Q: What does r2SCAN-D4/SMD//B3LYP-D4 with no outer waters and a literature proton hydration energy give for the aqueous equilibrium [Co(NH3)(H2O)5]³⁺ ⇌ [Co(NH3)(OH)(H2O)4]²⁺ + H⁺ (remark: the same calculation in ωB97M-V/SMD missed its lab check; the method's mean absolute error on like measurements is 4.0 log units)?
A: The acidity constant pK_a at 25 °C is -5.6.

Q: What does ωB97M-V/SMD//B3LYP-D4 with no outer waters and a literature proton hydration energy give for the acid–base equilibrium [Pb(NH₃)₂(H₂O)₂]²⁺ ⇌ H⁺ + [Pb(NH₃)₂(OH)(H₂O)]⁺ in aqueous medium (remark: this method missed its lab check; the method's mean absolute error on like measurements is 4.1 log units)?
A: The acidity constant pK_a at 25 °C is 6.8 and the standard reaction free energy ΔG° at 25 °C is 38.8 kJ/mol.

Task: estimate the PBE0-D3(BJ)/SMD//B3LYP-D4 with 12 explicit outer waters result for the aqueous equilibrium [Ru(SO4)(H2O)5]⁺ ⇌ [Ru(SO4)(OH)(H2O)4] + H⁺ (ligand, in any protonation state: sulfate) (remark: the same calculation in ωB97M-V/SMD missed its lab check; the method's mean absolute error on like measurements is 2.2 log units; a structure keeps a stray imaginary mode).
Answer: acidity constant pK_a at 25 °C 2.9

Q: What does ωB97M-V/SMD//B3LYP-D4 with 12 explicit outer waters plus a DLPNO-CCSD(T) correction found without them give for the aqueous deprotonation step [AsO₂(OH)₂]⁻ → [AsO₃(OH)]²⁻ + H⁺ (remark: the same calculation in ωB97M-V/SMD missed its lab check; the method's mean absolute error on like measurements is 1.9 log units)?
A: The acidity constant pK_a at 25 °C is 8.7.